{"formula": "GaAl₂P₃", "sg": "No. 156", "xc": "PET-OMat-S (machine-learned potential)", "average volume per atom [Å3/atom]": 20.9}
{"formula": "Mo₄N₃", "sg": "No. 139", "xc": "PET-OMat-S (machine-learned potential)", "E_f [eV/atom]": -0.26}
{"formula": "Lu₂S₂Se", "sg": "No. 71", "xc": "SCAN", "remark": "doubtful: it includes the strain energy of another functional's geometry", "E_f [eV/atom]": -2.21}
{"formula": "Ag₂CdGeS₂Te₂", "sg": "No. 5", "xc": "GGA-PBEsol", "GH [GPa]": 15.20, "E_VRH [GPa]": 41.40, "highest Gamma-point phonon wavenumber of the calculated cell [cm-1]": 343.3, "Poisson's ratio (Voigt–Reuss–Hill average)": 0.362, "polycrystalline longitudinal sound velocity [km s⁻¹]": 3.507, "polycrystalline shear wave velocity [km s⁻¹]": 1.633}
{"formula": "FeCd₂Ag", "sg": "No. 123", "xc": "LDA", "net magnetization [μB per atom]": 0.58}
{"formula": "W₇Ru", "sg": "No. 12", "xc": "GGA-PBEsol", "lowest q = 0 optical phonon frequency ν_opt (minus sign if imaginary) [cm-1]": 108.2, "λe-ph": 0.668, "mean free path of electrons at 300 K [nm]": 4.260}
{"formula": "GaAlBAs₃", "sg": "No. 156", "case": "+3% (0001) biaxial strain", "xc": "GGA-PBEsol", "remark": "doubtful: the gap is so narrow that the bands may be crossed or inverted", "calculated band-gap energy [eV]": 0.12}
{"formula": "RbMgP", "sg": "No. 129", "xc": "PET-OMat-S (machine-learned potential)", "remark": "without LO-TO splitting", "maximum zone-center phonon frequency (no LO-TO splitting) [cm-1]": 329}
{"formula": "Cu₄HgO₅", "sg": "No. 87", "xc": "BLYP", "DOS within ~0.2 eV of EF [states/eV per atom]": 0.647}
{"formula": "InGaB₃N₅", "sg": "No. 8", "xc": "GGA-PBEsol", "calculated band-gap energy [eV]": 2.08}
{"formula": "TaPtS₃Se", "sg": "No. 156", "xc": "r²SCAN+D3(BJ)", "D_calc [g cm⁻³]": 7.729, "mean nearest-neighbour distance [Å]": 2.459, "lattice parameter along the a axis [Å]": 3.408, "lattice parameter c [Å]": 11.77, "average of the 6 shortest interatomic distances from the Pt site [Å]": 2.422}
{"formula": "L12 VPd₃", "case": "uniaxially strained by +2.25% along [111], zero transverse strain", "xc": "r²SCAN", "remark": "not the ground state", "DOS within ~0.2 eV of EF [states/eV per atom]": 0.882, "mean Fermi speed [10⁵ m/s]": 2.961, "spin polarization around the Fermi energy [%]": 55.35, "maximum spin magnetic moment on a single atom [μ_B]": 1.805, "uniaxial stress (tension positive) [GPa]": 6.573}
{"formula": "In₂Al₂AsP₃", "sg": "No. 156", "xc": "r²SCAN", "remark": "without LO-TO splitting", "maximum zone-center phonon frequency (no LO-TO splitting) [cm-1]": 439}
{"formula": "MgAl₂Te₄", "sg": "No. 111", "xc": "PET-OMat-S (machine-learned potential)", "GH [GPa]": 15.76, "E_VRH [GPa]": 40.20, "elastic constant C11 [GPa]": 45.32, "elastic constant C12 [GPa]": 29.63, "elastic constant C13 [GPa]": 19.63, "elastic constant C33 [GPa]": 42.42}
{"formula": "Pb₂Sn₂CdTe₅", "sg": "No. 156", "xc": "r²SCAN", "D_calc [g cm⁻³]": 6.715, "mean nearest-neighbour distance [Å]": 3.014, "lattice parameter along the a axis [Å]": 4.555, "lattice parameter c [Å]": 19.30, "average of the 2 shortest interatomic distances from the Cd site [Å]": 2.840}
{"formula": "Pt₂SSe₂Te", "sg": "No. 156", "xc": "BEEF-vdW", "average volume per atom [Å3/atom]": 24.4}